Computed values

According to r²SCAN+D3(BJ), C30H32N2O2 in P-1 (P = 3 GPa) (remark: doubtful: two programs disagree under rVV10) has a cell parameter along the b axis of 7.854 Å and a dilatation ΔV/V of -12.99 %. According to DFT (r2SCAN), Li3TaNb2Co3Al3 in Imm2 (Imm2 chemical order, 33% hetero-pairs) has a cell length a of 4.211 Å, a cell parameter along the b axis of 12.95 Å, a cell parameter along the c axis of 5.905 Å, a density ρ of 6.654 g/cm3 and a mean nearest-neighbour distance of 2.502 Å. According to SevenNet-l3i5 (machine-learned potential), Mn5FeC2 in Pmn21 (at 2 GPa) has an atomic volume of 9.2 Å³/atom. At the r²SCAN+SOC level, LaRuIrAsP in C2221 shows an atomic volume of 18.7 Å³/atom.